Calculated properties

Within DFT-HSE06, TiNi2Al5 (P2/m) is found to have a formation energy of -0.3 eV/atom.

Within rev-vdW-DF2, WTi3Se8 (P-6m2) is found to have a formation energy of -0.9 eV/atom.

Within PET-OMat-S (machine-learned potential), TiAg6Al (Pmm2) is found to have a formation energy of 0.0 eV/atom.

Mn2SSe (I41/amd) was studied in TM (remark: not the ground state; doubtful: it includes the strain energy of another functional's geometry), where its formation energy equals -0.5 eV/atom.

CoPtGeSi3 (R3m) was studied in rVV10 (remark: doubtful: it includes the strain energy of another functional's geometry), where its formation energy equals -0.2 eV/atom.

Within MACE-MPA-0+D3(BJ) (machine-learned potential), GdInCl6 (C2/c) is found to have a formation energy of -1.9 eV/atom.

Within DFT-r2SCAN, Zr2Ag2Mg3Sn (Fmmm) is found to have a formation energy of -0.1 eV/atom.

Within DFT-r2SCAN, PtPdLiGa (P4mm) is found to have a formation energy of -0.6 eV/atom.

Ba3Ag3Cd2InGe6 (F222) was studied in SCAN+rVV10 (remark: doubtful: it includes the strain energy of another functional's geometry), where its formation energy equals -0.4 eV/atom.

Within DFT-r2SCAN, Ti2O3 (dititanium trioxide) (Ia-3) is found to have a formation energy of -3.1 eV/atom. In the lab, Ti2O3 (R-3c) shows a formation enthalpy of -367 kcal/mol (298 K).

ordered Al0.5Ga0.5Ni3 (P4/mmm) was studied in DFT (LDA) (remark: doubtful: it includes the strain energy of another functional's geometry), where its formation energy equals -0.4 eV/atom.

YTiGe (I4/mmm) was studied in DFT-r2SCAN, where its formation energy equals -0.8 eV/atom.